{"formula": "PtGe", "sg": "Pnma, no. 62", "case": "slip on (010) with slip vector [001], slip between adjacent atomic layers 1.86 Å apart, cell setting with b < a < c", "xc": "PBEsol on r2SCAN geometries", "remark": "not checked against measurements", "γ_usf with in-plane atomic positions held fixed and relaxation along the plane normal [mJ/m²]": 1457}
{"formula": "Si2Cl6 adsorbed on OH-terminated 4H-SiC(0001), with one OH on each top Si atom", "case": "intact molecule, surface coverage 1.02 nm^-2", "xc": "r2SCAN+rVV10", "remark": "an idealized termination", "q_ads (Bader, net) [e]": 0.02, "vacuum level shift upon adsorption [eV]": -0.03}
{"formula": "aqueous conversion of [NbO(C3H2O4)(OH)(H2O)2] (distorted octahedral, singlet, ligand bound by 2 carboxyl O) to [NbO(C3H3O4)(OH)2(H2O)] (octahedral, singlet, ligand bound by 2 carboxyl O, protonated at carboxyl O)", "case": "balanced by liquid water; ligand, in any protonation state: malonate", "xc": "ωB97M-V/SMD//B3LYP-D4 with no outer waters", "remark": "not checked against measurements", "ΔG⦵ at 25 °C [kJ/mol]": 0.7}
{"formula": "CH2CCH on N-terminated ε-TaN(10-11)", "xc": "rev-vdW-DF2", "total net Bader charge summed over the adsorbate atoms [e]": -1.50, "work-function difference between the surface with and without the adsorbate, one adsorbate per 1.12 nm² [eV]": 0.14, "highest harmonic wavenumber of the adsorbate [cm⁻¹]": 3027}
{"formula": "ordered Hf0.5Zr0.5O2", "sg": "Cmmm, no. 65", "case": "Hf-site Au", "xc": "DD-RSH-CAM", "remark": "a further charge may be stable", "highest thermodynamically stable charge state [e]": 1, "q_min (lowest stable charge state) [e]": -3}
{"formula": "dissociation of adsorbed MoOCl4 into adsorbed MoOCl3 and Cl on O-precovered Mo(110) (5.3 O atoms per nm²)", "case": "surface cell area 1.12 nm²", "xc": "harmonic transition-state theory on r2SCAN+rVV10//rev-vdW-DF2", "remark": "the same calculation in rev-vdW-DF2 missed its lab check on clean surfaces' barriers; it may split as it lands; the layer rearranges into a higher form than its reference, and a lower one may exist", "log10 of the site-normalized backward rate constant in s⁻¹ at unit coverages, 300 °C": 4.8}
{"formula": "amorphous phase of In-Ga-Zn-O with 1:1:4 cation stoichiometry", "case": "Zn atom (neighbours O at 1.96, 1.97, 1.97 and 1.98 Å; H at 2.09 Å; nearest metal Zn at 2.96 Å; 2.09 Å from the defect) at interstitial H (charge 0; as H on metal; nearest metals Zn at 1.8 Å, Zn at 2.1 Å, Ga at 2.4 Å, Zn at 2.4 Å and Zn at 2.9 Å)", "xc": "HSE06 on r2SCAN geometries", "remark": "a learned potential made the glass; this form is never the stable one in HSE06", "site-projected s spin magnetisation (PAW sphere) [electrons]": -0.004, "p component of the local spin magnetization in the PAW sphere [electrons]": -0.003, "d-orbital spin population in the atom's PAW sphere [electrons]": 0.015}
{"formula": "Si(110) surface with all other sites capped by H", "case": "band of the Si-H stretch of SiH bonded to Ge and two Si (one mode per cell) at the reacting site before the step GeH3* → GeH* + H2(g) (at two bonded surface atoms (Ge-GeH3 and Ge-H)), cell area 1.3 nm²", "xc": "r2SCAN+rVV10", "⟨d⟩ of the stretching bonds [Å]": 1.494, "Cartesian spring constant between the bonded atoms along the internuclear axis [eV/Å²]": 15.9}
{"formula": "H-covered Si0.5Ge0.5(100) surface (2×1, 1 H on each dimer atom)", "case": "etch step (*Ge)(*GeH)(*Si)SiH + HF(g) → (*GeH)(*Si)SiHF + *GeH (HF breaking the Si-Ge back bond), scission of the 2.40 Å bond at the Si center initially coordinated by one H (1.49 Å), one Si (2.36 Å) and two Ge (2.40, 2.45 Å), 1.22 nm² cell", "xc": "transition-state theory on r2SCAN+rVV10", "remark": "this method missed its lab check on barriers; one random arrangement of the alloy", "log10 of the rate of passage through the TS in s⁻¹ per free site from the gas-phase reactant at 1 Torr and 25 °C": -17.6, "log10 of the rate of passage through the TS in s⁻¹ per free site from the gas-phase reactant at 1 Torr and 250 °C": -8.7, "log10 of the rate of passage through the TS in s⁻¹ per free site from the gas-phase reactant at 1 Torr and 600 °C": -3.8, "log10 k (k in s⁻¹, reaction from the adsorbed state, 25 °C)": -12.2, "log10 k (k in s⁻¹, reaction from the adsorbed state, 250 °C)": -1.8}
{"formula": "α-cristobalite SiO2(101) with 4.9 single silanols per nm²", "case": "surface O atom (bonded to Si, and to Hf of the adsorbate; 0.2 Å below the adsorbate-free surface's top heavy atom) beside the adsorbed product of the step O-Hf(C5H5)(NMe2)2* + O3 → O-Hf(C5H5)(NMe2)(NMeCH2-OOOH)* (earlier: HfCp(NMe2)3 binds at O-H and loses NMe2 as HNMe2), coverage 0.61 per nm²", "xc": "PBEsol ΔSCF on r2SCAN+rVV10 geometries", "remark": "its lab check passed, but had no case like this; the product may have lower forms", "oxygen 1s ionisation energy referred to the adsorbate-free surface's vacuum level after calibration against a single measured line [eV]": 536.70, "O 1s relative binding energy (substrate line set to zero) [eV]": -1.24}
{"formula": "AlN(10-10), with one NH2 on each top Al and one H on each top N", "case": "reaction N-H* + N-AlMeCl* → (N)2AlCl* + CH4 (later ligand exchange; following N-H* + AlMe2Cl → N-AlMeCl* + CH4; the grafted Al is bonded to one N and one NH2 of the surface), 0.93 nm² cell", "xc": "transition-state theory on r2SCAN+rVV10", "remark": "this method missed its lab check on barriers; may be largely strain", "lg(k/s⁻¹) at 100 °C": -7.8, "lg(k/s⁻¹) at 200 °C": -3.4, "lg(k/s⁻¹) at 300 °C": -0.6, "lg(k/s⁻¹) at 400 °C": 1.4}
{"formula": "beta-Si3N4", "case": "Si-site Mg, charge -2, Cs symmetry, local vibrational mode: the 2nd highest of 3, mostly of atoms other than the defect's Mg", "xc": "PBEsol at r2SCAN's lattice", "harmonic frequency [cm⁻¹]": 1183}
{"formula": "[Zn(HO2)2(H2O)3] species in an aqueous medium", "case": "trigonal bipyramidal, singlet, ligand bound by 2 O, protonated at O ×2; ligand, in any protonation state: peroxide", "xc": "B3LYP-D4/C-PCM with no outer waters", "largest harmonic wavenumber [cm⁻¹]": 3815}
{"formula": "Al", "sg": "Fm-3m, no. 225", "case": "pair of boron and nitrogen interstitials, 3.27 Å pair in a 108-site cell, first shells of 6 Al for B and 4 Al for N, 1 host atom common to both", "xc": "DFT-r2SCAN", "relaxation volume difference ΔΩ_rel (pair minus sum of isolated defects) [Å3]": -0.2, "max. displacement of a matrix atom [Å]": 0.21, "QTAIM atomic charge q(B) [e]": -3.62, "minimum B-Al distance [Å]": 2.11, "QTAIM atomic charge q(N) [e]": -2.46, "minimum N-Al distance [Å]": 1.85}
{"formula": "HfS2 bilayer with antiparallel layers shifting laterally from AbC AcB to AbC BaC stacking order", "case": "in-plane lattice strained +4% along both axes, site letters run upward, cations lowercase and anions uppercase", "xc": "DFT (LDA)", "remark": "not checked against measurements", "C11 component of the monolayer's 2D stiffness tensor [N/m]": 67.9, "C12 component of the monolayer's 2D stiffness tensor [N/m]": 6.1}
{"formula": "O_i in a-InGaZnO4 (quench rate 270 K/ps)", "case": "peroxide site, bond lengths at q = 0: O–Zn 1.91 and 1.98 Å on one end, O–Ga 1.91 Å and O–Zn 2.16 Å on the other, E_F = E_C, μ_O = ½E(O2)", "xc": "DFT-HSE06", "remark": "a learned potential made the glass; not checked against measurements, and a related check on crystals missed; a single hole may be bound too weakly; one site in one model", "formation energy of the defect in the -1 charge state [eV]": -0.02}
{"formula": "production of SiCl3⁻ plus Co(CO)4 by dissociative attachment of a free electron to vapor-phase Co(SiCl3)(CO)4", "xc": "B2GP-PLYP-D3(BJ)//ωB97X-D3(BJ)", "remark": "not checked against measurements; the double hybrid and the other functionals disagree; spin-contaminated", "thermochemical threshold at 0 K [eV]": 1.53}
{"formula": "electron-attachment-induced cleavage of vapor-phase OsOCl into neutral OsO and the atomic chlorine anion", "xc": "ωB97M-V//ωB97X-D3(BJ)", "remark": "not checked against measurements; a ground state's spin is unsure; spin-contaminated; lacks the spin-orbit correction", "thermochemical threshold at 0 K [eV]": 0.87}
{"formula": "FeCl(g) + e⁻ → Fe(g) + Cl⁻(g)", "xc": "ωB97M-V//ωB97X-D3(BJ)", "remark": "not checked against measurements; a ground state's spin is unsure", "thermochemical threshold at 0 K [eV]": -0.25}
{"formula": "layered hexagonal (held flat) AlN with B on 12.5% of the cation sites", "case": "stress-free, one quasi-random Al42B6N48 cell", "xc": "HSE06 on r2SCAN+rVV10 geometries", "remark": "not checked against measurements", "total energy relative to the wurtzite structure [meV per formula unit]": 292.4}
{"formula": "gaseous SnH2F⁻", "case": "singlet, anion of: fluorodihydridotin", "xc": "ωB97X-D3(BJ)", "q_Hirshfeld(Sn) [e]": -0.17, "Hirshfeld charge on each H atom [e]": -0.20, "q_Hirshfeld(F) [e]": -0.43}
{"formula": "Ir", "sg": "Fm-3m, no. 225", "case": "substitutional S impurity", "xc": "r2SCAN + defect scattering theory", "residual resistivity per atomic percent in the dilute limit [μΩ cm per at.%]": 4.94}
{"formula": "one W atom on free-standing monolayer 1H-MoSe2 with one Mo vacancy", "xc": "RPBE on r2SCAN+rVV10 geometries", "remark": "the same calculation in r2SCAN+rVV10 missed its lab check", "adsorption energy at the most stable site, relative to the isolated atom (positive = bound) [eV]": 13.03, "energy of the lowest-energy site referenced to the adatom on the pristine sheet [eV]": -12.06}
{"formula": "B2 ScAg", "sg": "Pm-3m, no. 221", "xc": "r2SCAN + SOC", "remark": "not checked against measurements", "electron-phonon coupling strength λ": 0.395, "transport electron-phonon coupling constant λ_tr": 0.506, "Allen-Dynes logarithmic average phonon frequency [meV]": 10.1}
{"formula": "clean RuAl(110) surface", "case": "C atom (in C2H6Al; bonded to 3 H and Al) of reacted AlHMe2 (split into C2H6Al (on Ru) and H (on Ru)), surface concentration Γ = 1.00 nm⁻²", "xc": "r2SCAN+rVV10", "remark": "other products may be lower", "C–H bond length [Å]": 1.09, "C–Al bond length [Å]": 1.95, "height above the topmost non-hydrogen atom of the adsorbate-free surface [Å]": 3.9}
{"formula": "wurtzite Al0.75Sc0.25N:O with 6.25% anion-site substitution and 2.08% of cation sites vacant for charge compensation", "case": "(0001) film, ε_xx = ε_yy = 0%, single SQS cell (Al35Sc12N45O3)", "xc": "DFT-r2SCAN", "remark": "not checked against measurements", "lattice parameter a [Å]": 3.225, "c lattice parameter [Å]": 5.012}
{"formula": "Si(001) with an overlayer of Al2O3", "case": "Al atom (bonded to 5 O at 1.79 to 1.98 Å; 7.0 Å into the amorphous Al2O3 from the interface) in a stack", "xc": "HSE06 ΔSCF", "remark": "atoms' shifts narrowly missed their lab check; one small model of the interface; the frozen core made Al's shifts 12% off in test molecules", "Al 2p core-level shift with respect to the mean binding energy in the a-Al2O3 interior [eV]": 0.43}
{"formula": "shorted metal-ferroelectric-metal structure of Pca2_1 ZrO2(111) with Ru(0001) as top and bottom electrodes", "case": "6 cation planes thick, hcp Ru strained to fit the film, abrupt single-domain model, polarization counted from cubic fluorite, polarized from bottom to top, with one O vacancy in the outermost layer at the top interface, one per 46 Å², neutral cell", "xc": "RPBE on r2SCAN+rVV10 geometries", "remark": "not checked against measurements", "vacancy formation energy E_f (O2 reference at 0 K, no correction) [eV]": 3.32}
{"formula": "RhSi", "sg": "Pnma", "case": "(102) surface, outer planes as cut: Si/Rh/Si/RhSi at depths of 0.0/0.3/0.4/0.8 Å, axes: 5.6 × 3.1 × 6.4 Å", "xc": "rev-vdW-DF2", "remark": "not checked against measurements", "surface energy (at mid-range chemical potentials) [J m-2]": 2.16, "surface energy (Si-poor limit) [J m-2]": 2.36, "surface energy (Si-rich limit) [J m-2]": 1.96}
{"formula": "polar orthorhombic (Pca21) HfO2 with Yb on 18.8% of the cation sites and compensating vacancies on 4.69% of the O sites", "case": "fully relaxed, single Hf26Yb6O61 SQS", "xc": "r2SCAN+rVV10", "remark": "the polar phase is strongly distorted; a more distorted form of the stress-free polar phase is lower", "unit-cell volume per cation site [Å3]": 33.74, "average polar anion displacement relative to the fluorite structure [Å]": 0.171}
{"formula": "gas-phase dipolar dissociation e⁻ + ReO3(NH2) → ReO3⁻ + NH2⁺ + e⁻", "xc": "ωB97M-V//ωB97X-D3(BJ)", "remark": "not checked against measurements", "thermochemical threshold at 0 K [eV]": 11.43}
{"formula": "amorphous indium-zinc oxide (1:3 In:Zn)", "case": "Zn atom (neighbours O at 2.00, 2.02, 2.12 and 2.39 Å; H at 1.62 Å; nearest metal Zn at 2.81 Å; 1.62 Å from the defect) at an O vacancy holding two H (charge 0; as two H on metals; the missing O was bonded to 1 In and 3 Zn; nearest metals Zn at 2.1 Å, Zn at 2.1 Å, Zn at 2.3 Å, In at 2.3 Å and Zn at 3.2 Å)", "xc": "LAK on r2SCAN geometries", "remark": "such values missed their lab check; a learned potential made the glass", "⁶⁷Zn quadrupole coupling constant (C_Q) [MHz]": -17.2, "quadrupolar asymmetry": 0.53}